Simulation summary

compound; system; functional; remark; d_short(Si-I) of the reacting pairs at the TS [Å]; longer active Si-I distance in the transition state [Å]; d_short(Si-O) of the reacting pairs at the TS [Å]; longer active Si-O distance in the transition state [Å]
amorphous SiO2 with 4.1 OH per nm²; "reaction O-[C3H9Si]* + SiH2I2 → O-SiH2I* + [C3H9Si]I at a full inhibitor layer of (dimethylamino)trimethylsilane (bound by SiMe3(NMe2) + H* → SiC3H9* + C2H7N; 2.8 per nm²), 1.45 nm² cell"; r²SCAN+rVV10; "one patch of a glass that a learned potential made; the slab has a lower form"; 2.56; 2.93; 1.82; 2.37